First-principles data

r²SCAN predicts that Sc6Ir7Ga16 (space group Fm-3m) has a magnetization M of 0.00 μB per atom. r²SCAN gives PbMg2O4 (space group Imma) a magnetization M of 0.00 μB per atom. r²SCAN predicts that VNi2Bi (space group Cmcm) has a magnetization M of 0.00 μB per atom. HSE gives Be7Si11C4N14 (space group Pmc2_1) a magnetization M of 0.00 μB per atom. r²SCAN predicts that Sc5Hf3Hg3B12N (space group P3m1) has a magnetization M of 0.00 μB per atom. r²SCAN gives CsRh2Al9 (space group P6/mmm) a magnetization M of 0.00 μB per atom. r²SCAN gives Sr3Ir8PbGe6Si2 (space group P4mm) a magnetization M of 0.00 μB per atom. r²SCAN predicts that Sc4Co7Sb4 (space group P-43m) has a magnetization M of 0.41 μB per atom. r²SCAN gives BaLa12Mn3Al4S28 (space group P3) (remark: the magnetic order is undecided) a magnetization M of 0.10 μB per atom. r²SCAN gives BiSc6Se4 (space group Cmcm) a magnetization M of 0.00 μB per atom. r²SCAN gives CoOs2Au3Al4 (space group P4/nmm) a magnetization M of 0.00 μB per atom. r²SCAN predicts that YGaF6 (space group R-3) has a magnetization M of 0.00 μB per atom. r²SCAN predicts that Zr4Tl2C3 (space group P-3m1) has a magnetization M of 0.00 μB per atom. r²SCAN gives W3Te2Se4 (space group Cmcm) a magnetization M of 0.00 μB per atom. r²SCAN gives Hf3CdB4Bi (space group P3m1) a magnetization M of 0.00 μB per atom. r²SCAN gives ScReIr6 (space group Fm-3m) a magnetization M of 0.00 μB per atom. r²SCAN+rVV10 predicts that SrRhZn (space group P4/nmm) has a magnetization M of 0.00 μB per atom. r²SCAN predicts that CaNi5 (space group P6/mmm) has a magnetization M of 0.43 μB per atom. r²SCAN gives PdAu17In36 (space group P4/mmm) a magnetization M of 0.00 μB per atom. r²SCAN+rVV10 predicts that Sr3Ga2O6 (space group I4/mmm) has a magnetization M of 0.00 μB per atom. r²SCAN predicts that Hf8N9 (space group Immm) has a magnetization M of 0.00 μB per atom. r²SCAN+rVV10 predicts that Hf5Sn7O24 (space group P1) has a magnetization M of 0.00 μB per atom. r²SCAN predicts that Cs2Hg (space group P4_2/mnm) has a magnetization M of 0.00 μB per atom. r²SCAN gives Pt2SbTe (space group P-6m2) a magnetization M of 0.00 μB per atom.